According to r²SCAN+U, ZnW2O6 (Pmn21) has a bulk modulus of 159 GPa.

According to r2SCAN, Al<sub>3</sub>Li<sub>2</sub>AsS<sub>4</sub> (I-4m2, No. 119) has a bulk modulus of 55 GPa.